First-principles data

triclinic AgAlFBr₃ in P1 by PET-MAD-S 1.6 (machine-learned potential) → G_VRH 3.65 GPa, Young's modulus E in the Hill approximation 9.36 GPa, Poisson's ratio (Hill) 0.281, longitudinal wave velocity of the polycrystalline aggregate 1.836 km s⁻¹, polycrystalline shear wave velocity 1.013 km s⁻¹, elastic Debye temperature θ_D 107.4 K
cubic Zr₄Rh₄SbAs₃ in P4̄3m by OFR2 → m_h* (harmonic average over directions) 0.370 m_0
trigonal HgMg₂S₂Te in P3m1 by PET-OMAD-S (machine-learned potential) → cell volume per atom 26.5 Å³ per atom
tetragonal Ti₄CoHg₃ in P4/mmm by r2SCAN meta-GGA → cell volume per atom 17.4 Å³ per atom
CdN3 in P21/c by PET-OMat-S+D3(BJ) (machine-learned potential) → cell volume per atom 15.0 Å³ per atom
Ti6CrSb2 in Amm2 by MACE-MPA-0 (machine-learned potential) (remark: doubtful: it relaxed to a cell whose proportions differ from the given one's by over 8%) → C44 74.90 GPa, Poisson's ratio (Hill) 0.320, longitudinal wave velocity of the polycrystalline aggregate 5.381 km s⁻¹, polycrystalline shear wave velocity 2.771 km s⁻¹, elastic Debye temperature θ_D 355.3 K
hexagonal RuNi₃Si₂ in P6̄m2 by r2SCAN meta-GGA → D_calc 8.027 g/cc, average nearest-neighbor distance ⟨d_NN⟩ 2.340 Å, cell parameter a 3.994 Å, unit-cell edge length c 4.991 Å, average distance from the Ru site to its 11 nearest neighbors 2.524 Å
rhombohedral AlNiO₃ in R3c, using the TiNiO₃ cell parameters by DFT (PBEsol) → N(E) within ~0.2 eV of E_F 0.252 states/eV per atom, electron spin polarization in an energy window around E_F 85.71 %, G_VRH 76.31 GPa, Young's modulus E in the Hill approximation 192.0 GPa, C11 249.6 GPa, C12 94.21 GPa
tetragonal ZrGeO₄ in I4₁/a, ε_biax = -1.5% in the (001) plane by HSE06 hybrid DFT → theoretical VBM–CBM gap 6.00 eV
rhombohedral COS in R3m, at p = 1.5 GPa by optB88-vdW → cell volume per atom 18.0 Å³ per atom
orthorhombic Nb₃W₃Mo₂ in Cmm2, uniaxial strain ε = +2% along [100] by r2SCAN meta-GGA → N(E) within ~0.2 eV of E_F 0.566 states/eV per atom, strain energy per atom 6.533 meV atom⁻¹, uniaxial normal stress (compression negative) 6.305 GPa
LiAg2TaSe4 in P-42m by PET-OMat-S (machine-learned potential) → lowest zone-center optical phonon frequency (negative if imaginary) 41.22 cm⁻¹
tetragonal Ga₂SnTe in I4̄2d by PET-OMat-S (machine-learned potential) (remark: without LO-TO splitting) → ω_max(Γ) 221 cm⁻¹
tetragonal Hf₃Ge₂ in P4/mbm, ε_biax = -1.2% in the (001) plane by PET-OMAD-S (machine-learned potential) → strain energy per atom 3.823 meV atom⁻¹, average in-plane stress (tensile positive) -2.819 GPa
rhombohedral CdGaAsSe in R3m, using the CdGaSbSe cell parameters by HSE06 hybrid DFT → theoretical minimum direct energy gap 0.289 eV
Rb2FeF5 in P4/mmm, +3% uniaxial strain along [001], other dimensions held by DFT (PBEsol) → net spin moment 0.00 Bohr magnetons per atom